- pristine anatase TiO2(001) after O-to-S substitution at 5.5 sites per nm², surface area of 1.28 nm² per cell: rev-vdW-DF2//r2SCAN+rVV10 (remark: the starting surface has a lower form) shift of the vacuum level from the unmodified surface, relative to the potential deep in the slab 1.19 eV
- initially bare rutile SnO2(110), after replacing 0.8 O per nm² by 2 Br each, 1.29 nm² cell: HSE06//r2SCAN+rVV10 (remark: sensitive to the slab's thickness) shift of the vacuum level from the unmodified surface, relative to the potential deep in the slab 0.06 eV
- 8.2 H atoms nm⁻² on initially bare Si0.5Ge0.5(100) with p(2×2) buckled dimers, surface area of 1.23 nm² per cell: rev-vdW-DF2//r2SCAN+rVV10 (remark: a rebuilt layer, which a real surface needn't reach; one random arrangement of the alloy; r2SCAN+rVV10 missed its lab check on level shifts) shift of the vacuum level from the unmodified surface, relative to the potential deep in the slab -0.19 eV
- initially bare bixbyite In2O3(111), after adsorbing 6.8 HCl per nm², 1.78 nm² cell: HSE06//r2SCAN+rVV10 (remark: a rebuilt layer, which a real surface needn't reach) shift of the vacuum level from the unmodified surface, relative to the potential deep in the slab 1.72 eV
- initially bare bixbyite Y2O3(111), after adsorbing 0.5 HBr per nm², 1.94 nm² cell: rev-vdW-DF2//r2SCAN+rVV10 shift of the vacuum level from the unmodified surface, relative to the potential deep in the slab 0.08 eV
- β-Si3N4(0001) with 6.0 OH and 6.0 NH per nm², after replacing 0.7 OH per nm² by Br, surface area of 1.50 nm² per cell: r2SCAN+rVV10 (remark: the starting surface has a lower form) shift of the vacuum level from the unmodified surface, relative to the potential deep in the slab -0.05 eV
- restructured clean m-ZrO2(001) after adsorption of 8.4 HBr molecules per nm², surface area of 1.07 nm² per cell: r2SCAN+rVV10 (remark: a rebuilt layer, which a real surface needn't reach) shift of the vacuum level from the unmodified surface, relative to the potential deep in the slab 0.51 eV
- surface-fluorinated α-Al2O3(0001) having 15.3 bridge-bonded F/nm² and then taking up 2.9 HF/nm², surface area of 1.37 nm² per cell: HSE06//r2SCAN+rVV10 (remark: a rebuilt layer, which a real surface needn't reach) shift of the vacuum level from the unmodified surface, relative to the potential deep in the slab -0.10 eV
- beta-phase Ga2O3(010), fluorinated and restructured, with terminal and bridging F, 2 F having replaced each of 0.7 O per nm², surface area of 1.37 nm² per cell: HSE06//r2SCAN+rVV10 (remark: a rebuilt layer, which a real surface needn't reach) shift of the vacuum level from the unmodified surface, relative to the potential deep in the slab 0.09 eV
- Ge(111), with one H on each top Ge atom, after replacing 7.2 H per nm² by F, 1.25 nm² cell: rev-vdW-DF2//r2SCAN+rVV10 (remark: r2SCAN+rVV10 missed its lab check on level shifts) shift of the vacuum level from the unmodified surface, relative to the potential deep in the slab 2.72 eV
- HF/Si(111)-(2×2) (adatoms plus rest atoms) at 0.7 HF nm⁻², from the clean surface, surface area of 1.53 nm² per cell: rev-vdW-DF2//r2SCAN+rVV10 (remark: a rebuilt layer, which a real surface needn't reach; r2SCAN+rVV10 missed its lab check on level shifts) shift of the vacuum level from the unmodified surface, relative to the potential deep in the slab 0.07 eV
- 4H-SiC(0001) with one H on each top Si atom, after adsorbing 12.2 H per nm², surface area of 0.98 nm² per cell: rev-vdW-DF2//r2SCAN+rVV10 (remark: a rebuilt layer, which a real surface needn't reach; on the hexagonally stacked one of this polytype's two terraces; r2SCAN+rVV10 missed its lab check on level shifts) shift of the vacuum level from the unmodified surface, relative to the potential deep in the slab -0.56 eV
- initially bare GaAs(110), after adsorbing 8.9 HCl per nm², 1.35 nm² cell: HSE06//r2SCAN+rVV10 (remark: a rebuilt layer, which a real surface needn't reach; r2SCAN+rVV10 missed its lab check on level shifts) shift of the vacuum level from the unmodified surface, relative to the potential deep in the slab 0.38 eV
- diamond(100)-(2×1) whose dimer atoms each carry one H, with 4.0 HCl adsorbed per nm², surface area of 1.01 nm² per cell: RPBE//r2SCAN+rVV10 (remark: a rebuilt layer, which a real surface needn't reach; r2SCAN+rVV10 missed its lab check on level shifts) shift of the vacuum level from the unmodified surface, relative to the potential deep in the slab 0.73 eV
- previously adsorbate-free (10-10) face of GaN loaded with 1.0 HBr per square nanometer, surface area of 0.99 nm² per cell: HSE06//r2SCAN+rVV10 shift of the vacuum level from the unmodified surface, relative to the potential deep in the slab 0.49 eV